At the PET-MAD-S 1.6 (machine-learned potential) level, Si3Ge3N8 (R-3m, No. 166) shows a bulk elastic modulus of 280 GPa.
At the PET-OMAD-S (machine-learned potential) level, Sc6In2O (Fm-3m, No. 225) shows a bulk elastic modulus of 77 GPa.
According to HSE12s, ScZnIn (F-43m, No. 216) has a bulk elastic modulus of 69 GPa.
According to PET-OMAD-S (machine-learned potential), Nb6PdPt (Pm-3) has a bulk elastic modulus of 188 GPa.